- monoclinic gadolinium tungstate: r2SCAN volume 13.9 A^3/atom
- Rb3CeSm3Se8 (R-3m): r2SCAN+rVV10 volume 33.2 A^3/atom